Computed values

compound  case  theory  remark  result
adsorbate-free Al(111)  Cl atom (bonded to Al of the surface) of adsorbed atomic Cl, coverage 0.91 per nm²  r2SCAN+rVV10  -  bond length Cl-Al (to the surface) 2.19 Å; height above the adsorbate-free surface's top heavy atom 2.6 Å
adsorbate-free Ir(111)  Cl atom (bonded to Al) of intact adsorbed AlCl3, coverage 0.98 per nm²  r2SCAN+rVV10  -  bond length Cl-Al 2.10 Å; height above the adsorbate-free surface's top heavy atom 4.0 Å
bare, unpassivated (110) NiAl  Cl atom (bonded to Al and 2 Ni of the surface) of reacted WCl6 (split into Cl4W (on Al and Ni) and 2 × Cl (on Al and Ni)), coverage 1.08 per nm²  r2SCAN+rVV10  other products may be lower  bond length Cl-Al (to the surface) 2.30 Å; shortest bond length Cl-Ni (to the surface) 2.37 Å; longest bond length Cl-Ni (to the surface) 2.49 Å; height above the adsorbate-free surface's top heavy atom 1.6 Å
bare, unpassivated (110) RuAl  Cl atom (bonded to Al and 2 Ru of the surface) of reacted ClF3 (split into Cl (on Al and Ru), F (on Al and Ru) and 2 × F (on Al)), coverage 1.00 per nm²  r2SCAN+rVV10  other products may be lower  bond length Cl-Al (to the surface) 2.33 Å; shortest bond length Cl-Ru (to the surface) 2.53 Å; longest bond length Cl-Ru (to the surface) 2.54 Å; height above the adsorbate-free surface's top heavy atom 1.9 Å